| Formula | Case | Method | Remark | Result |
|---|---|---|---|---|
| second transition state in the aqueous acid hydrolysis of the Si-O bond of SiF3-OSiH3 (a cluster model of SiO2) by H3O⁺ | 2 further explicit waters, etchant at 1 mol/L, associative path; at this point: 2 H transfers | B3LYP-D4/C-PCM | - | Si-O distance (bond to the leaving group) 1.768 Å; magnitude of the imaginary frequency 148 cm-1 |
| first intermediate in the aqueous cleavage of the Si-O bond of Si(C6H5)(OH)2-OSiH3 (a cluster model of a low-k film or a silane's monolayer) by H3PO4 | 3 further explicit waters, etchant at 1 mol/L, associative path; at this point: adduct | B3LYP-D4/C-PCM | - | Si-O distance (bond to the leaving group) 1.737 Å |
| the fourth transition state in the aqueous cleavage of the Si-O bond of Si(OH)F2-OSiH3 (a cluster model of SiO2) by HF | 1 further explicit water, etchant at 1 mol/L, associative path; at this point: Si-O breaks | B3LYP-D4/C-PCM | a structure keeps a stray imaginary mode | Si-O distance (bond to the leaving group) 2.485 Å; magnitude of the imaginary frequency 57 cm-1 |
| transition state no. 3 for Si-O bond cleavage of the SiO2 cluster model Si(OH)3-OSiH3 by aqueous H3O⁺-assisted acid hydrolysis | 4 further explicit waters, etchant at 1 mol/L, associative path; at this point: Si-O breaks and 2 H transfers | B3LYP-D4/C-PCM | - | Si-O distance (bond to the leaving group) 1.950 Å; magnitude of the imaginary frequency 516 cm-1 |
| fourth intermediate in the aqueous cleavage of the Si-O bond of SiF3-OZr(OH)3 (a cluster model of a silicate of Zr) by water | 3 further explicit waters, in pure water, associative path; at this point: adduct | B3LYP-D4/C-PCM | - | Si-O distance (bond to the leaving group) 1.865 Å |
| second transition state in the aqueous cleavage of the Si-O bond of Si(OH)3-OH by HF2⁻ | 6 further explicit waters, etchant at 1 mol/L, associative path; at this point: H transfer | B3LYP-D4/C-PCM | - | Si-O distance (bond to the leaving group) 1.759 Å; magnitude of the imaginary frequency 426 cm-1 |
| the second intermediate in the aqueous cleavage of the Si-O bond of SiF3-OSi(OH)3 (a cluster model of SiO2) by HF2⁻ | 4 further explicit waters, etchant at 1 mol/L, associative path; at this point: adduct | B3LYP-D4/C-PCM | - | Si-O distance (bond to the leaving group) 1.739 Å |
| transition state of the gas-phase ligand exchange Ir(hfac)(CO)2 + SiH3N(CH3)2 → Ir(N(CH3)2)(CO)2 + SiH3OC(CF3)(CHC(CF3)(O)) | singlet path; hfac: hexafluoroacetylacetonate | ωB97X-D3(BJ) | - | Si-O distance (forming bond) 1.97 Å; Si-O Mayer bond order (forming bond) 0.79 |
| second transition state for Si–O bond breaking in SiO2 wet etching by aqueous F⁻ (cluster model Si(OH)3-OSi(OH)2F) | 3 further explicit waters, etchant at 1 mol/L, associative path; at this point: Si-O breaks | B3LYP-D4/C-PCM | - | Si-O distance (bond to the leaving group) 2.369 Å; magnitude of the imaginary frequency 89 cm-1 |
| second transition state (TS2) in the mechanism by which H3PO4 cleaves the Si–O bond of SiF3-OSiH3 (a cluster representing SiO2) in water | 4 further explicit waters, etchant at 1 mol/L, associative path; at this point: Si-O forms | B3LYP-D4/C-PCM | - | Si-O distance (bond to the leaving group) 1.686 Å; magnitude of the imaginary frequency 56 cm-1; Si-O distance (forming bond) 2.914 Å; angle between the forming bond and the bond to the leaving group 76 degrees |
| the first transition state in the aqueous cleavage of the Si-O bond of Si(CH2CH2CF3)(OH)2-OSiH3 (a cluster model of a low-k film or a silane's monolayer) by HF2⁻ | 3 further explicit waters, etchant at 1 mol/L, associative path; at this point: Si-F forms | B3LYP-D4/C-PCM | - | Si-O distance (bond to the leaving group) 1.708 Å; magnitude of the imaginary frequency 102 cm-1; Si-F distance (forming bond) 2.114 Å; angle between the forming bond and the bond to the leaving group 175 degrees |
| protolytic elimination of CH4 from SiH(CH3)(OCH3)2 + CH3OH to form SiH(OCH3)3 in the gas phase | - | ωB97X-D3(BJ) | - | Si-O distance (new bond in the first product) 1.64 Å; Si-O Mayer bond order (new bond in the first product) 1.15; Hirshfeld charge on the Si in the first product 0.50 e; H-C distance (new bond in the second product) 1.10 Å; H-C Mayer bond order (new bond in the second product) 1.00 |
| first intermediate on the reaction profile for Si-O bond breaking in water with H3PO4 as the etchant (SiO2 represented by the SiF3-OSiH3 cluster) | 6 further explicit waters, etchant at 1 mol/L, associative path; at this point: adduct | B3LYP-D4/C-PCM | - | Si-O distance (bond to the leaving group) 1.658 Å |
| transition state no. 3 for Si-O bond cleavage of the SiO2 cluster model SiF3-OSiH3 by aqueous H3O⁺-assisted acid hydrolysis | 2 further explicit waters, etchant at 1 mol/L, associative path; at this point: Si-O breaks | B3LYP-D4/C-PCM | - | Si-O distance (bond to the leaving group) 2.222 Å; magnitude of the imaginary frequency 128 cm-1 |
| second intermediate in the aqueous cleavage of the Si-O bond of SiF3-OGa(OH)2(H2O) (a cluster model of a silicate of Ga) by HF2⁻ | 3 further explicit waters, etchant at 1 mol/L, associative path; at this point: adduct | B3LYP-D4/C-PCM | - | Si-O distance (bond to the leaving group) 1.686 Å |
| first transition state in the aqueous cleavage of the Si-O bond of Si(OH)3-OGe(OH)3 (a cluster model of SiGe's oxide) by HF with H3PO4 | 3 further explicit waters, etchant at 1 mol/L, its parts already together, associative path; at this point: Si-F forms and H transfer | B3LYP-D4/C-PCM | - | Si-O distance (bond to the leaving group) 1.639 Å; magnitude of the imaginary frequency 231 cm-1; Si-F distance (forming bond) 2.196 Å; angle between the forming bond and the bond to the leaving group 83 degrees |
| initial intermediate of aqueous acid hydrolysis with H3O⁺ of the Si-O bond in SiF3-OSi(OH)3, a cluster model for SiO2 | 2 further explicit waters, etchant at 1 mol/L, associative path; at this point: adduct | B3LYP-D4/C-PCM | - | Si-O distance (bond to the leaving group) 1.633 Å |
| second intermediate in the aqueous cleavage of the Si-O bond of Si(CF3)(OH)2-OSiH3 (a cluster model of a low-k film or a silane's monolayer) by HF2⁻ | 3 further explicit waters, etchant at 1 mol/L, associative path; at this point: adduct | B3LYP-D4/C-PCM | - | Si-O distance (bond to the leaving group) 1.923 Å; Si-F distance (new bond) 1.648 Å; angle between the new bond and the bond to the leaving group 84 degrees |
| second intermediate in the aqueous cleavage of the Si-O bond of Si(OSiH3)3-OH (a cluster model of SiO2) by HO2⁻ (keeping its O-O bond) | 3 further explicit waters, etchant at 1 mol/L, associative path; at this point: adduct | B3LYP-D4/C-PCM | - | Si-O distance (bond to the leaving group) 1.921 Å |
| second intermediate in the aqueous cleavage of the Si-O bond of Si(OH)2F-OSiH3 (a cluster model of SiO2) by water | 6 further explicit waters, in pure water, associative path; at this point: adduct | B3LYP-D4/C-PCM | - | Si-O distance (bond to the leaving group) 1.777 Å |
| fourth intermediate in the aqueous cleavage of the Si-O bond of Si(NH2)2(OH)-OSiH3 (a cluster model of silicon oxynitride) by HF with H3PO4 | 3 further explicit waters, etchant at 1 mol/L, its parts already together, associative path; at this point: adduct | B3LYP-D4/C-PCM | - | Si-O distance (bond to the leaving group) 1.775 Å; Si-F distance (new bond) 1.716 Å; angle between the new bond and the bond to the leaving group 178 degrees |
| second transition state in the aqueous cleavage of the Si-O bond of Si(OSiH3)2(OH)-OH (a cluster model of SiO2) by two HF | 3 further explicit waters, etchant at 1 mol/L, its parts already together, associative path; at this point: H transfer | B3LYP-D4/C-PCM | - | Si-O distance (bond to the leaving group) 1.804 Å; magnitude of the imaginary frequency 547 cm-1 |
| the second transition state in the aqueous cleavage of the Si-O bond of Si(OSiH3)2(OH)-OH (a cluster model of SiO2) by water (helped by H3PO4) | 3 further explicit waters, etchant at 1 mol/L, associative path; at this point: Si-O breaks and 2 H transfers | B3LYP-D4/C-PCM | - | Si-O distance (bond to the leaving group) 1.809 Å; magnitude of the imaginary frequency 598 cm-1 |
| first transition state encountered when aqueous F⁻ breaks the Si-O bond of Si(OSiH3)(OH)2-OSiH3 (a cluster representing SiO2) | 4 further explicit waters, etchant at 1 mol/L, associative path; at this point: Si-F forms | B3LYP-D4/C-PCM | - | Si-O distance (bond to the leaving group) 1.672 Å; magnitude of the imaginary frequency 152 cm-1; Si-F distance (forming bond) 2.160 Å; angle between the forming bond and the bond to the leaving group 176 degrees |
| transition state no. 3 for Si-O bond cleavage of the SiO2 cluster model Si(OH)2F-OSi(OH)3 by aqueous H3O⁺-assisted acid hydrolysis | 2 further explicit waters, etchant at 1 mol/L, associative path; at this point: Si-O breaks and H transfer | B3LYP-D4/C-PCM | - | Si-O distance (bond to the leaving group) 2.049 Å; magnitude of the imaginary frequency 320 cm-1 |
| second transition state (TS2) in the mechanism by which HF cleaves the Si–O bond of SiH(GeH3)2-OH (a cluster representing SiGe) in water | 3 further explicit waters, etchant at 1 mol/L, associative path; at this point: Si-O breaks and 2 H transfers | B3LYP-D4/C-PCM | - | Si-O distance (bond to the leaving group) 1.893 Å; magnitude of the imaginary frequency 354 cm-1 |
| the first intermediate in the aqueous cleavage of the Si-O bond of SiF3-OSi(OH)3 (a cluster model of SiO2) by F⁻ | 1 further explicit water, etchant at 1 mol/L, associative path; at this point: adduct | B3LYP-D4/C-PCM | - | Si-O distance (bond to the leaving group) 1.645 Å |
| third transition state in the aqueous cleavage of the Si-O bond of Si(CH3)(OH)2-OSi(OH)3 (a cluster model of a low-k organosilicate) by H3PO4 with H3O⁺ | 3 further explicit waters, etchant at 1 mol/L, its parts already together, associative path; at this point: Si-O breaks | B3LYP-D4/C-PCM | - | Si-O distance (bond to the leaving group) 2.308 Å; magnitude of the imaginary frequency 92 cm-1 |
| aqueous intermediate for Si-O bond scission in the low-k SiCOH cluster model Si(CH3)(OH)2-OSiH3 by HF2⁻ | 2 further explicit waters, etchant at 1 mol/L, associative path; at this point: adduct | B3LYP-D4/C-PCM | - | Si-O distance (bond to the leaving group) 1.684 Å; Si-F distance (new bond) 1.785 Å; angle between the new bond and the bond to the leaving group 89 degrees |
| the first transition state in the aqueous cleavage of the Si-O bond of Si(CH2Cl)(CH3)2-OSiH3 (a cluster model of a silylated oxide or low-k film) by HF | 3 further explicit waters, etchant at 1 mol/L, associative path; at this point: Si-F forms and 2 H transfers | B3LYP-D4/C-PCM | - | Si-O distance (bond to the leaving group) 1.826 Å; magnitude of the imaginary frequency 506 cm-1; Si-F distance (forming bond) 1.937 Å; angle between the forming bond and the bond to the leaving group 170 degrees |
| second transition state in the aqueous cleavage of the Si-O bond of Si(OH)3-OAs(OH)2 (a cluster model of arsenic-doped oxide) by H2PO4⁻ | 3 further explicit waters, etchant at 1 mol/L, associative path; at this point: Si-O breaks and H transfer | B3LYP-D4/C-PCM | - | Si-O distance (bond to the leaving group) 1.992 Å; magnitude of the imaginary frequency 759 cm-1 |
| second transition state for Si–O bond breaking in SiO2 wet etching by aqueous F⁻ (cluster model Si(OSiH3)(OH)2-OSiH3) | 2 further explicit waters, etchant at 1 mol/L, associative path; at this point: Si-O breaks | B3LYP-D4/C-PCM | - | Si-O distance (bond to the leaving group) 2.406 Å; magnitude of the imaginary frequency 130 cm-1 |